Simulation summary

formula  symmetry  theory  remark  net magnetic moment [μB/atom]
α-NiMoO4  C2/m  r2SCAN+U  the magnetic order is undecided  0.33
Ti5Sn2B8  P-3m1  r2SCAN meta-GGA  -  0.00
P15S2  Pc  r2SCAN+rVV10  -  0.00
Sm2Ge2O7  P41212  r2SCAN meta-GGA  4f moments left out  0.00
ordered K0.5Li0.5BaOF2  Cmc21  r2SCAN+rVV10  -  0.00
Ag8Mn7PoF48  P1  r2SCAN+U  -  0.00
Fe3Ni2Si3  P63/mcm  r2SCAN meta-GGA  -  0.00
BiCu16Ga8Al7Te32  P-4  HSEsol  -  0.00
CsZnPH4Br4  P21/c  r2SCAN meta-GGA  -  0.00
Ag10Te  P4/nmm  r2SCAN+rVV10  -  0.00
SrSiN2  I-42d  r2SCAN meta-GGA  -  0.00
Ga5Se7  R-3  r2SCAN+rVV10  -  0.00
Zr2GeAsSeS  P-4m2  DFT-LDA  -  0.00
Sr17Ti14O45  Amm2  r2SCAN+U  -  0.00
YScZn2P2O2  R3m  HSE06 hybrid DFT  -  0.00
CsRbNi12In14  P-3m1  r2SCAN+rVV10  -  0.00
BiSe2  C2/m  r2SCAN+rVV10  -  0.00
Ba10CuB5N12  I-42m  r2SCAN meta-GGA  -  0.00
Bi2S3  P21/c  r2SCAN+rVV10  -  0.00
TaMo7N12  Cm  r2SCAN meta-GGA  -  0.00
Sr2ScAlO5  Ima2  r2SCAN meta-GGA  -  0.00
Cd2Fe3RhO8  R-3m  r2SCAN+U  -  0.00
HgGeSe  P21/m  r2SCAN+rVV10  -  0.00
Sb(SO4)F3  P213  r2SCAN+rVV10  -  0.00